{"compound": "outward N diffusion at TiSi(210) (Si/Ti termination)", "system": "axes b < c < a, 1.0 N atoms/nm², from its most stable site up to 2.15 Å deep to that on the surface", "method": "BEEF-vdW on rescaled rev-vdW-DF2 geometries", "remark": "not checked against measurements; a lower route may have been missed", "overall electronic energy barrier (w/o ZPVE) [eV]": 0.69}
{"compound": "wurtzite GaN", "space_group": "P63mc", "system": "Mn on Ga's site next to S on N's site, charge 0, spin 5/2, about Cs symmetry, nucleus: Ga with 4 N at 1.91 to 1.97 Å, 3.3 Å from the atom with the most spin", "method": "PBEsol on HSE06 geometries", "remark": "the isotropic part lacks core polarization", "isotropic hf interaction constant a of ⁶⁹Ga [MHz]": 12.4, "axial hyperfine coupling constant b of ⁶⁹Ga (with A∥ = a + 2b) [MHz]": 0.88}
{"compound": "bare β-Si3N4(0001)", "system": "surface Si atom (bonded to 3 N, and to Mo of the adsorbate; 0.1 Å below the adsorbate-free surface's top heavy atom) beside reacted Mo(CO)6 (split into C5MoO5 (on N and Si) and CO (on N and Si)), coverage 0.67 per nm²", "method": "r2SCAN ΔSCF on r2SCAN+rVV10 geometries", "remark": "its lab check passed, but had no case like this; the surface is metastable, as it has a lower form; other products may be lower", "BE(Si 2p3/2) relative to E_vac of the surface prior to adsorption (single-line experimental calibration) [eV]": 106.27, "Si 2p3/2 CLS relative to the substrate component [eV]": -0.54, "initial-state contribution to the Si 2p3/2 core-level shift relative to the substrate peak [eV]": -0.08, "final-state (screening) contribution to the Si 2p3/2 binding energy shift from the substrate line [eV]": -0.46}
{"compound": "NiCl2* dissociation to NiCl* + Cl* on the (100) face of Ni-terminated δ-Ni2Si, axes chosen so that b < a < c, carrying 13.4 Si per nm²", "system": "surface cell area 1.05 nm²", "method": "r2SCAN+rVV10//rev-vdW-DF2", "remark": "the same calculation in rev-vdW-DF2 missed its lab check on clean surfaces' barriers; the surface itself rearranges; the saddle is mainly another motion than the bond's breaking", "reverse reaction barrier with respect to separately adsorbed products [eV]": 0.94}
{"compound": "Sn_3 cluster on monolayer MoSe2", "system": "lowest-energy geometry found, no chemical reaction with the support", "method": "rev-vdW-DF2", "remark": "the same calculation in r2SCAN+rVV10 missed its lab check", "cluster binding energy per atom vs. separated adatoms on the surface (positive = bound) [eV]": 1.17, "adatom detachment energy (one atom, final state an isolated adatom) [eV]": 1.77}
{"compound": "InF3 (01-12)", "system": "reaction In* + 3 F* + 2 CH3SH(g) → In vacancy + InF(SCH3)2(g) + 2 HF(g) at a top In atom (originally bonded to 6 F), 1.17 nm² surface cell", "method": "rev-vdW-DF2//r2SCAN+rVV10", "remark": "r2SCAN+rVV10 missed its lab check on which materials etch", "ΔE_rxn per atom removed (overall reaction) [eV]": 3.42}
{"compound": "a free-standing (111) film of 6 cation layers cut from monoclinic (P21/c) HfO2", "system": "bare, doped with 2 Y for Hf and 1 O vacancy per 49 Å² cell, dopants in the outermost cation layer", "method": "LDA on r2SCAN+rVV10 geometries", "remark": "not checked against measurements", "dopant solution energy (bixbyite Y2O3 consumed, monoclinic HfO2 formed) [eV per Y]": -0.257, "change in vacuum-level offset upon doping (face nearer the dopants minus far face) [eV]": -0.32}
{"compound": "m-zirconium(IV) oxide", "system": "Mn_Zr, charge -2, spin 5/2, about C1 symmetry, nucleus: Mn with 7 O at 2.09 to 2.45 Å, part of the defect and with the most spin", "method": "PBEsol on HSE06 geometries", "remark": "not checked against measurements", "⁵⁵Mn NQCC (eQV_zz/h) [MHz]": 16.3}
{"compound": "substitutional Zr at the Si site 2.6 Å below the Si-terminated (011) surface of MnP-type RhSi", "system": "lattice parameters b < a < c", "method": "r2SCAN+rVV10 on rescaled rev-vdW-DF2 geometries", "remark": "the same calculation in rev-vdW-DF2 missed its lab check on pure metals", "substitution energy of Zr for Si relative to bulk Zr and bulk Si [eV]": 0.43}
{"compound": "4H-carborundum", "space_group": "P63mc", "system": "Li_C, 4H phase, Li displaced from the quasi-cubic C site into an interstitial-vacancy-like geometry, +1 charge state, 1×10²⁰ defects per cm³, without phonon-electron scattering, isotropic average", "method": "HSE06 (partly with r2SCAN force constants) + T-matrix and Boltzmann transport", "remark": "the same calculation in r2SCAN missed its lab check on dopants that give free carriers; the defect's scattering is probably a little low; from a small supercell, whose images affect the defect strongly", "300 K lattice thermal conductivity with phonon MFPs boundary-limited to 20 nm [W/m·K]": 22.1, "300 K lattice thermal conductivity with phonon MFPs boundary-limited to 100 nm [W/m·K]": 41.4, "300 K lattice thermal conductivity with phonon MFPs boundary-limited to 1000 nm [W/m·K]": 67.8}
{"compound": "one Se atom on suspended 1H-WS2 monolayer with a closest-spaced top–bottom pair of S vacancies", "method": "transition-state theory on HSE06-D3(BJ) on r2SCAN+rVV10 geometries", "remark": "not checked against measurements; bonds of the sheet break open; assumes that the spin changes freely; rough, by a factor of ten or more; no tunnelling", "log10 k (k in s⁻¹) for crossing the sheet's penetration barrier at 25 °C, starting from the landing site": -57.6, "log10 k (k in s⁻¹) for crossing the sheet's penetration barrier at 400 °C, starting from the landing site": -18.6}
{"compound": "gas-phase ion-pair formation e⁻ + Zr(NCO)(NMe2)3 → Zr(NCO)(NMe2)2⁻ + NMe2⁺ (rearranged) + e⁻", "method": "ωB97M-V//ωB97X-D3(BJ)", "remark": "not checked against measurements", "thermodynamic energy threshold E_thr at 0 K [eV]": 9.14}
{"compound": "H-terminated Si(110) (one H per surface Si atom)", "system": "etch step (*Si)(*SiH)Si(OH)2 + HF(g) → (*Si)SiF(OH)2 + *SiH2 (HF breaking the Si-Si chain bond; once the site has reacted with 1 H2O), 1.25 nm² surface cell", "method": "r2SCAN+rVV10", "remark": "not checked against measurements", "energy change on adsorption of the intact reactant (negative if bound) [eV]": -0.57, "E_rxn (product minus isolated reactants) [eV]": -0.65, "ΔE_rxn (separated reactants → product, best site found) [eV]": -0.91}
{"compound": "Pca2₁ ZrO2 with Ca on 6.25% and Ta on 12.5% of the cation sites", "system": "zero pressure, one Zr26Ta4Ca2O64 SQS", "method": "HSE", "remark": "not checked against measurements", "mean optical dielectric constant": 4.67}
{"compound": "K interstitial in a-SnO2", "system": "q = +1, EF = Eg/2 above the VBM, average of the lowest-energy sites of all cells", "method": "PBEsol on r2SCAN geometries", "remark": "not checked against measurements; a learned potential made the glass", "solution energy with respect to elemental bulk K [eV]": -2.93, "E_sol (ref. free K atom) [eV]": -3.85}
{"compound": "the aqueous cleavage of the W-O bond of WO2(OH)-OWO2OH (a cluster model of WO3) by H3PO4", "system": "no further explicit waters, etchant at 1 mol/L, a path on which the metal first binds the new group", "method": "ωB97M-V/SMD//B3LYP-D4", "remark": "this method missed its lab check; includes the metal's uptake of water; the metal may hold too few waters; forms with a further bridge, which can be much lower, were left out", "ΔE_elec of the product complex vs. separated reactants [kJ mol⁻¹]": -45.9}
{"compound": "monoclinic HfO2", "space_group": "P21/c", "system": "Al on Hf's site next to Zr on Hf's site, charge -1, atom: O with 1 Al at 1.94 Å, 1 Zr at 2.09 Å and 1 Hf at 2.14 Å, 1.9 Å from the defect", "method": "PBEsol ΔSCF on r2SCAN geometries", "remark": "such values missed their lab check", "O 1s binding energy shift with respect to the corresponding site in the pristine bulk [eV]": -0.42, "O 1s binding energy minus its site-averaged value in the defect-free lattice [eV]": -0.66}
{"compound": "H-covered Ge(111)", "system": "reaction Si2Cl6(g) + H* → SiCl3* + SiHCl3(g) (exchange with a surface group; the two bonds swap partners) at a surface Ge atom, 1.25 nm² surface cell", "method": "transition-state theory on rev-vdW-DF2//r2SCAN+rVV10", "remark": "not checked against measurements", "log10 of the gas-surface reaction rate in s⁻¹ per free site at a reactant gas pressure of 1 Torr and 300 °C": -13.9, "log10 of the gas-surface reaction rate in s⁻¹ per free site at a reactant gas pressure of 1 Torr and 400 °C": -11.7, "log10 of the gas-surface reaction rate in s⁻¹ per free site at a reactant gas pressure of 1 Torr and 500 °C": -10.0, "log k (base 10, s⁻¹) referenced to the adsorbed state, T = 300 °C": -4.2, "log k (base 10, s⁻¹) referenced to the adsorbed state, T = 400 °C": -1.7, "log k (base 10, s⁻¹) referenced to the adsorbed state, T = 500 °C": 0.1}
{"compound": "α-quartz silicon(IV) oxide", "system": "F_O-Mg_Si pair, total magnetic moment 0 μB for q = +1 and 1 μB for q = 0", "method": "HISS", "remark": "it has rearranged away from the named sites; a lower electronic state was found; one vibration describes it poorly; such values missed their lab check", "Huang–Rhys factor for lattice relaxation after the charge-state change 0 → +1, evaluated in charge state +1": 61, "effective phonon energy ħΩ in charge state +1, along the +1/0 configuration coordinate [meV]": 54, "Huang–Rhys factor for lattice relaxation after the charge-state change +1 → 0, evaluated in charge state 0": 210, "effective phonon energy ħΩ in charge state 0, along the +1/0 configuration coordinate [meV]": 28}
{"compound": "gas-phase abstraction ScCp2Cl + H → ScCp2 + HCl", "method": "PBE0-D3(BJ)//ωB97X-D3(BJ)", "remark": "the same calculation in ωB97M-V missed its lab check on activation energies; the saddle lies below the separated products", "enthalpic barrier at 298 K from infinitely separated reactants along the doublet reaction path [kJ mol⁻¹]": 27.7}
{"compound": "gaseous RhCp(CO)(CNMe)", "system": "name: carbonyl(cyclopentadienyl)(methyl isocyanide)rhodium", "method": "binary-encounter-Bethe (BEB) theory on G0W0 levels//ωB97X-D3(BJ)", "remark": "not checked against measurements", "total electron-impact ionization cross section Q_ion(8 eV) [Å²]": 0.406, "total electron-impact ionization cross section Q_ion(10 eV) [Å²]": 1.66, "total electron-impact ionization cross section Q_ion(12 eV) [Å²]": 3.35, "total electron-impact ionization cross section Q_ion(15 eV) [Å²]": 6.43, "total electron-impact ionization cross section Q_ion(20 eV) [Å²]": 12.5, "total electron-impact ionization cross section Q_ion(30 eV) [Å²]": 21.2}
{"compound": "AlN(10-10) with one NH2 on each surface Al atom and one H on each surface N atom", "system": "Cl atom (bonded to Mo; Cl-Mo 2.31 Å) of intact adsorbed MoO2Cl2, coverage = 1.08/nm2", "method": "PBEsol ΔSCF on r2SCAN+rVV10 geometries", "remark": "not checked against measurements", "Cl 2p3/2 XPS chemical shift referenced to the Cl atom bonded to Mo in the free MoO2Cl2 molecule [eV]": -3.89}
{"compound": "α-Al2O3", "space_group": "R-3c", "system": "N on O's site, net spin 1 μB at charge 0 and 0 μB at charge -1", "method": "r²SCAN", "remark": "such values missed their lab check", "photoluminescence linewidth at 0 K for recombination of a conduction-band electron with the defect in charge state 0 [eV]": 0.80}
{"compound": "TiTaN2", "space_group": "I41/amd", "system": "fluorine diffusing interstitially, along the fastest axis, almost isotropic, F2 pressure of 1 bar, dilute-solution approximation, compound formation neglected", "method": "PBEsol + harmonic transition-state theory on rescaled r2SCAN geometries and vibrations", "remark": "not checked against measurements; the real crystal is probably full of vacancies, unlike this ideal one", "log10 permeability in atoms/(m·s) at 100 °C": -23.1, "log10 permeability in atoms/(m·s) at 400 °C": -4.7, "log10 permeability in atoms/(m·s) at 800 °C": 3.9}
{"compound": "H_i point defect near the interface of a-Al2O3 on a-Si3N4", "system": "site in a-Si3N4 at 2.4 Å from interface no. 2, bound to 1 N in the +1 state and to 1 Si in the -1 state, Fermi energy at the a-Si3N4 valence band edge, vs. H2 molecules", "method": "HISS", "remark": "one site in one model; not converged with the cell's size; not checked against measurements", "defect formation energy E_f for q = 0 [eV]": 1.25, "defect formation energy E_f for q = -1 [eV]": 2.28}
{"compound": "V_Si + 2 H near the Si4O5N2/Si(001) interface", "system": "z = 3.4 Å into Si, with z = 0 at interface 1", "method": "r²SCAN", "remark": "one site in one model; a nearby site is lower; a lower state of another sort isn't counted; not checked against measurements", "energy released on binding 2 free H atoms at constant charge +2 [eV]": 6.26, "energy released on binding 2 free H atoms at constant charge +1 [eV]": 6.36, "energy released on binding 2 free H atoms at constant charge -1 [eV]": 6.39, "energy released on binding 2 free H atoms at constant charge -2 [eV]": 6.12, "Eb relative to 2 isolated H atoms (Eb > 0 if bound), EF at the conduction band minimum of Si [eV]": 6.39}
{"compound": "Si-terminated HfSi(210) (lattice constants b < c < a) with adsorbed SiBr2", "method": "detailed balance with unit sticking on optB88-vdW//rev-vdW-DF2", "remark": "the same calculation in rev-vdW-DF2 missed its lab check on binding energies; some starts fell apart, so it may be short-lived", "log10 of the rate constant for desorption in s⁻¹ at 200 °C": -12.8, "log10 of the rate constant for desorption in s⁻¹ at 300 °C": -7.6, "log10 of the rate constant for desorption in s⁻¹ at 400 °C": -4.1}
{"compound": "the reaction Mo(NH2)(CO)4* → Mo(NH)(CO)4* + H* on Mo/N-terminated β-Mo2N(001)", "method": "r2SCAN+rVV10//rev-vdW-DF2", "remark": "the same calculation in rev-vdW-DF2 missed its lab check; a ligand is bound by another atom than usual; the barrier may be far too high, as the path may not begin at the reactant's lowest pose", "activation barrier relative to the adsorbed reactant [eV]": 1.71}
{"compound": "h-boron nitride", "space_group": "P63/mmc", "system": "C_B-Si_B pair, at the measured lattice, charge +1, spin 1/2, about C1 symmetry, nucleus: N with 1 C at 1.34 Å, 1 B at 1.48 Å and 1 Si at 1.74 Å, 1.74 Å from the atom with the most spin", "method": "HSE", "nitrogen-14 hyperfine interaction tensor eigenvalue closest to zero [MHz]": 22.4, "¹⁴N principal hyperfine coupling constant (middle by magnitude) [MHz]": 22.9, "¹⁴N HFC tensor principal value of greatest magnitude [MHz]": 29.7, "core contribution to A_iso(¹⁴N) [MHz]": -1.28}
{"compound": "a 6-atom Sn cluster on bare RuO2(110)", "system": "unreacted with the surface", "method": "r2SCAN+rVV10", "remark": "this method missed its lab check; a larger cell may hold a lower, longer shape; the slab's magnetism may be an artefact; the flat form isn't level", "flat-lying to heaped or upright conversion energy [eV]": 1.06}
{"compound": "InGaZnO4 (R3m) containing 1.4×10²¹ cm⁻³ of Mn_Zn defects (11.1% of Zn sites)", "system": "crystal with separate Ga and Zn layers, neutral dopants in a periodic supercell, undoped r2SCAN lattice parameters, without SOC", "method": "TASK on r2SCAN geometries", "remark": "not checked against measurements; the valence band edge is ill-defined", "calculated Ē(lowest majority-spin Mn d gap level) − E_VBM [eV]": 0.27, "calculated bottom of the lowest majority-spin Mn d level in the gap (above the valence band edge) [eV]": 0.24, "calculated upper edge of the lowest majority-spin Mn d impurity band in the gap above the valence band edge [eV]": 0.30, "filling of the lowest majority-spin Mn d level in the forbidden gap [%]": 100, "share on Mn of the lowest majority-spin Mn d level in the gap [%]": 68}
{"compound": "the reaction acac* + CH3OH* → Hacac* + CH3O* on Rh(100)", "system": "Hacac: acetylacetone (enol), acac: acetylacetonate", "method": "rev-vdW-DF2", "remark": "close to its periodic image, so may depend on the cell's size", "length of the breaking O-H bond in the transition state [Å]": 1.26, "O–H distance in the transition state, forming bond [Å]": 1.19, "rigid-slab imaginary frequency at the first-order saddle point, given as a positive number [cm-1]": 783, "net charge on the adsorbate at the saddle point (Bader partitioning) [e]": -0.94, "ZPVE correction to the forward barrier height [eV]": -0.11}